Calculated properties

According to DFT (PBEsol), Rh2NiAl3 (P4/mmm) has a c-axis resistivity scaling figure of merit (ρ_0λ) of 10.44 10⁻¹⁶ Ω m².
According to DFT (PBEsol), LaIrP (I4_1md) has a c-axis resistivity scaling figure of merit (ρ_0λ) of 23.36 10⁻¹⁶ Ω m².
According to r2SCAN meta-GGA, LaPd3Au2 (P6/mmm) has a c-axis resistivity scaling figure of merit (ρ_0λ) of 10.74 10⁻¹⁶ Ω m².
According to DFT (PBEsol), YIr2Al3 (P6/mmm) has a c-axis resistivity scaling figure of merit (ρ_0λ) of 7.348 10⁻¹⁶ Ω m², a Hill-averaged Poisson ratio of 0.279, a polycrystalline longitudinal sound velocity of 5.352 km/s, a transverse acoustic velocity v_T in polycrystalline form of 2.964 km/s and a Debye temperature from elastic wave velocities of 383.4 K.
According to r2SCAN meta-GGA, Y3LiCu2 (P4/mmm) (on the lattice of Y3PdCu2) has a c-axis resistivity scaling figure of merit (ρ_0λ) of 17.18 10⁻¹⁶ Ω m².
According to DFT (PBEsol), Au3Sn2In (P-6m2) has a c-axis resistivity scaling figure of merit (ρ_0λ) of 16.62 10⁻¹⁶ Ω m².
At the DFT (PBEsol) level, MgSc3Ru2 (P4/mmm) shows a c-axis resistivity scaling figure of merit (ρ_0λ) of 11.14 10⁻¹⁶ Ω m².
According to r2SCAN meta-GGA, BaCu2Ga2 (I4/mmm) has a c-axis resistivity scaling figure of merit (ρ_0λ) of 25.83 10⁻¹⁶ Ω m².
According to r2SCAN meta-GGA, ScNb2Mg (P4/mmm) has a c-axis resistivity scaling figure of merit (ρ_0λ) of 13.40 10⁻¹⁶ Ω m².
According to r2SCAN meta-GGA, La2Ni2GaAs (P-6m2) has a c-axis resistivity scaling figure of merit (ρ_0λ) of 25.41 10⁻¹⁶ Ω m².
At the DFT (PBEsol) level, SrNi2B2N (I4/mmm) (remark: doubtful: two programs disagree under PBEsol) shows a c-axis resistivity scaling figure of merit (ρ_0λ) of 11.97 10⁻¹⁶ Ω m².
According to BEEF-vdW, Ag4IrCu (I422) (same cell size and shape as Mg4IrCu) has a c-axis resistivity scaling figure of merit (ρ_0λ) of 19.13 10⁻¹⁶ Ω m².
According to DFT (PBEsol), ZrNbW2Ge2 (P4mm) has a c-axis resistivity scaling figure of merit (ρ_0λ) of 18.02 10⁻¹⁶ Ω m².
According to DFT (PBEsol), YAlSi (P4/nmm) has a c-axis resistivity scaling figure of merit (ρ_0λ) of 14.28 10⁻¹⁶ Ω m².
At the r2SCAN meta-GGA level, SrPdRuGe2 (I-4m2) shows a c-axis resistivity scaling figure of merit (ρ_0λ) of 17.43 10⁻¹⁶ Ω m².
According to DFT (PBEsol), BaRh2Sb (R-3m) (remark: doubtful) has a c-axis resistivity scaling figure of merit (ρ_0λ) of 59.19 10⁻¹⁶ Ω m².
At the r2SCAN meta-GGA level, PtCu (P4mm) shows a c-axis resistivity scaling figure of merit (ρ_0λ) of 13.70 10⁻¹⁶ Ω m².
At the r2SCAN meta-GGA level, CaScTaPt2 (I-4m2) shows a c-axis resistivity scaling figure of merit (ρ_0λ) of 19.67 10⁻¹⁶ Ω m².
According to r2SCAN meta-GGA, LaIr2In2 (I4/mmm) has a c-axis resistivity scaling figure of merit (ρ_0λ) of 12.14 10⁻¹⁶ Ω m².
At the DFT (PBEsol) level, SrZn3Ga (I4mm) shows a c-axis resistivity scaling figure of merit (ρ_0λ) of 12.37 10⁻¹⁶ Ω m².
At the DFT (PBEsol) level, La2GaSi2Ge (P-6m2) (same cell size and shape as La2GaAl2Ge) shows a c-axis resistivity scaling figure of merit (ρ_0λ) of 19.52 10⁻¹⁶ Ω m².
According to r2SCAN meta-GGA, SrCu3Zn2 (P6/mmm) has a c-axis resistivity scaling figure of merit (ρ_0λ) of 7.190 10⁻¹⁶ Ω m².
According to DFT (PBEsol), LuNi2B2C (lutetium nickel borocarbide) (I4/mmm) (under uniaxial strain of +1.5% in the [001] direction) has a c-axis resistivity scaling figure of merit (ρ_0λ) of 9.400 10⁻¹⁶ Ω m², a strain-induced change in total energy of 1.849 meV atom⁻¹ and a longitudinal stress in uniaxial tension (+) or compression (−) of 4.026 GPa.
According to DFT (PBEsol), BaSrGa2Si2 (P4mm) has a c-axis resistivity scaling figure of merit (ρ_0λ) of 75.76 10⁻¹⁶ Ω m².